MgBe<sub>3</sub>Ge<sub>4</sub>P<sub>8</sub> (C2, no. 5) was studied in HSE06, where its mean distance from Mg to its 4 nearest neighbours equals 2.428 Å and its mean distance from Be to its 4 nearest neighbours equals 2.197 Å.
Cd4Mg3ZnO8 (P1) was studied in r2SCAN, where its mean distance from Mg to its 4 nearest neighbours equals 1.974 Å.